Computed values

compound	symmetry	system	functional	remark	result
(1 0 0)-oriented CsAsF4 surface	C2	d_slab = 15.2 Å	HSEsol+SOC	-	electron affinity χ 1.55 eV
RhIr2	-	thin film exposing the (001) face, about 11 Å thick, with cobalt in place of the outermost rhodium	HSEsol	-	calculated bandgap energy 0.00 eV
AgAuScY	F-43m	-	PBEsol	-	bulk elastic modulus 94 GPa
CaV2O5	Pmmn	Sc substituting for V, 1 in 8	r2SCAN+rVV10	doubtful: the moment doesn't fit the electron count, so bands are partly filled on this k-mesh	M_tot per cell 0.576 μ_B; largest atomic spin magnetic moment 0.755 μ_B
(1 0 0)-oriented Nb2ZrC2 surface	Immm	d_slab = 8.1 Å	HSEsol	-	vacuum work function 3.41 eV
Ti4GeC2P	P-6m2	neutral Va_{Ti} (site 2 of 2), simulation box of 32 atoms	r2SCAN+SOC	-	DOS near EF (about ±0.4 eV) 0.418 states/eV per atom
NbIr8	I4/mmm	(100) surface, 8.2 Å film	HSE06	doubtful: it includes the strain energy of another functional's geometry	γ_surf 3.34 J/m2
(1 0 1)-oriented PdMg2 surface	I4/mcm	d_slab = 8.4 Å	MS-PBEl	-	vacuum work function 3.75 eV